Computed values

Calculations on monoclinic PbMg₂SeTe₂ (space group Cm) with HSE06@PBE yield a theoretical VBM–CBM gap of 1.72 eV.